{"formula": "Cl adsorbed on Ru(0001)", "case": "1.7 × 10¹⁴ Cl atoms/cm², lowest-energy position", "xc": "rev-vdW-DF2", "Cl vibrational frequency (lowest of three modes, frozen lattice) [cm^-1]": 121, "middle of three vibrational eigenfrequencies with only the Cl atom free to move [cm^-1]": 129, "highest of the three Cl normal-mode frequencies in a rigid host [cm^-1]": 247}
{"formula": "subsurface Cl_i in CoSi2(111) (Si termination)", "case": "Cl coverage of 2.0 atoms/nm², most favorable site 2.58 to 5.16 Å beneath the surface", "xc": "rev-vdW-DF2", "remark": "a whole plane shifted sideways, so it may depend on the slab's size", "Cl vibrational frequency (lowest of three modes, frozen lattice) [cm^-1]": 183, "middle of three vibrational eigenfrequencies with only the Cl atom free to move [cm^-1]": 365, "highest of the three Cl normal-mode frequencies in a rigid host [cm^-1]": 418}
{"formula": "Cl/Al3Ta(110) (Al-terminated surface)", "case": "1.4 × 10¹⁴ Cl atoms/cm², lowest-energy position", "xc": "rev-vdW-DF2", "Cl vibrational frequency (lowest of three modes, frozen lattice) [cm^-1]": 78, "middle of three vibrational eigenfrequencies with only the Cl atom free to move [cm^-1]": 91, "highest of the three Cl normal-mode frequencies in a rigid host [cm^-1]": 226}
{"formula": "subsurface interstitial Cl under the Rh(100) surface", "case": "1.7 Cl atoms/nm², most stable site 2.15 to 4.3 Å deep", "xc": "rev-vdW-DF2", "remark": "a host atom moved far off its site", "Cl vibrational frequency (lowest of three modes, frozen lattice) [cm^-1]": 210, "middle of three vibrational eigenfrequencies with only the Cl atom free to move [cm^-1]": 212, "highest of the three Cl normal-mode frequencies in a rigid host [cm^-1]": 342}
{"formula": "single Cl atom inserted into amorphous Ti42Si8N50", "case": "single cell, lowest-energy site, Ti neighbors at 2.44, 2.55, 2.62 and 2.75 Å", "xc": "r²SCAN", "remark": "a most stable site has a host atom moved to another place, and a lower one may have been missed; a learned potential made the glass", "Cl vibrational frequency (frozen host, lowest of three modes) [cm^-1]": 152, "rigid-host ν_vib(Cl) for the middle of the three modes [cm^-1]": 243, "highest of the three normal-mode frequencies of chlorine in a rigid host [cm^-1]": 311}
{"formula": "the transition state for diffusion of Cl into the Si-terminated NiSi2(111) surface", "case": "2.0 Cl atoms/nm², between its most stable site up to 2.58 Å deep and that 2.58 to 5.16 Å deep", "xc": "rev-vdW-DF2", "remark": "a whole plane shifted sideways, so it may depend on the slab's size", "lower of the two Cl vibrational frequencies perpendicular to the path (host atoms fixed) [cm^-1]": 250, "upper transverse-mode frequency of chlorine in the rigid-lattice approximation [cm^-1]": 351}
{"formula": "single Cl atom inserted into amorphous Ti37Al27C36", "case": "single-cell value, site of lowest energy, neighbors Ti (2.45 Å), Ti (2.48 Å), Ti (2.57 Å)", "xc": "r²SCAN", "remark": "a most stable site has a host atom moved to another place, and a lower one may have been missed; a learned potential made the glass", "Cl vibrational frequency (frozen host, lowest of three modes) [cm^-1]": 177, "rigid-host ν_vib(Cl) for the middle of the three modes [cm^-1]": 238, "highest of the three normal-mode frequencies of chlorine in a rigid host [cm^-1]": 249}
{"formula": "single Cl atom inserted into amorphous TaN", "case": "in one cell, at the most stable site, with nearby atoms Ta 2.45, Ta 2.53, N 2.58, N 2.74, Ta 2.75, N 2.76, Ta 2.78 Å away", "xc": "r²SCAN", "remark": "a learned potential made the glass", "Cl vibrational frequency (frozen host, lowest of three modes) [cm^-1]": 227, "rigid-host ν_vib(Cl) for the middle of the three modes [cm^-1]": 251, "highest of the three normal-mode frequencies of chlorine in a rigid host [cm^-1]": 351}
{"formula": "single Cl atom inserted into amorphous WN", "case": "in one cell, at the highest saddle of the easiest endless path, with nearby atoms W 2.18, N 2.28, W 2.41, W 2.68 Å away", "xc": "r²SCAN", "remark": "a learned potential made the glass; no mode is imaginary here, as the unstable one also moves the host", "Cl vibrational frequency (frozen host, lowest of three modes) [cm^-1]": 147, "rigid-host ν_vib(Cl) for the middle of the three modes [cm^-1]": 292, "highest of the three normal-mode frequencies of chlorine in a rigid host [cm^-1]": 519}
{"formula": "atomic Cl on the stepped Mo(321) surface", "case": "1.8 × 10¹⁴ Cl atoms/cm², lowest-energy position", "xc": "rev-vdW-DF2", "Cl vibrational frequency (lowest of three modes, frozen lattice) [cm^-1]": 69, "middle of three vibrational eigenfrequencies with only the Cl atom free to move [cm^-1]": 158, "highest of the three Cl normal-mode frequencies in a rigid host [cm^-1]": 271}
{"formula": "single Cl atom inserted into amorphous WSi2", "case": "in one cell, at the most stable site, with nearby atoms W 2.36, W 2.40, Si 2.82 Å away", "xc": "r²SCAN", "remark": "a most stable site has a host atom moved to another place, and a lower one may have been missed; a learned potential made the glass", "Cl vibrational frequency (frozen host, lowest of three modes) [cm^-1]": 165, "rigid-host ν_vib(Cl) for the middle of the three modes [cm^-1]": 309, "highest of the three normal-mode frequencies of chlorine in a rigid host [cm^-1]": 348}
{"formula": "single Cl atom inserted into amorphous Ta4N5", "case": "in one cell, at the most stable site, with nearby atoms Ta 2.38, Ta 2.45, Ta 2.48, N 2.68 Å away", "xc": "r²SCAN", "remark": "a most stable site has a host atom moved to another place, and a lower one may have been missed; a learned potential made the glass", "Cl vibrational frequency (frozen host, lowest of three modes) [cm^-1]": 216, "rigid-host ν_vib(Cl) for the middle of the three modes [cm^-1]": 318, "highest of the three normal-mode frequencies of chlorine in a rigid host [cm^-1]": 404}